compound & symmetry & system & theory & remark & result \\
\hline
hydroxylated α-cristobalite SiO2(101) (single silanols, 4.9 OH/nm²) & - & N atom (in C4H12NSi; bonded to 2 C and Si; accepting an H bond from O) of the adsorbed product of the step O-H* + SiMe2(NMe2)2 → O-SiMe2(NMe2)* + HNMe2, coverage 0.61 per nm² & r2SCAN ΔSCF on r2SCAN+rVV10 geometries & not checked against measurements; the product may have lower forms & N 1s core-level binding energy minus that of N bonded to 2 C and one Si in SiMe2(NMe2)2(g) 0.92 eV; initial-state contribution to the N 1s core-level shift relative to N bonded to 2 C and Si in gas-phase SiMe2(NMe2)2 1.57 eV; screening contribution to ΔBE(N 1s) relative to N bonded to 2 C and Si in gaseous (CH3)2Si[N(CH3)2]2 -0.65 eV \\
β-Si3N4 & P63/m & vacancy of Si, charge -2, on the N site with 3 Si at 1.73 Å, atom: N with 1 N at 1.52 Å and 2 Si at 1.72 to 1.77 Å, part of the defect & PBEsol ΔSCF on r2SCAN geometries & such values missed their lab check & N 1s binding energy minus its site-averaged value in the defect-free lattice 0.16 eV \\